DFT results

According to r²SCAN, Gd2NH3 in #224 has a shear modulus G of 63 GPa and an elastic modulus (E) of 156 GPa. At the r²SCAN level, Sc2NiAs in #63 shows a shear modulus G of 38 GPa and an elastic modulus (E) of 98 GPa. At the r2SCAN+U level, Ca3V17O20 in C2/m shows a shear modulus G of 96 GPa and an elastic modulus (E) of 243 GPa. According to r²SCAN, K3Cu3W2S7 in #4 has a shear modulus G of 11 GPa and an elastic modulus (E) of 28 GPa.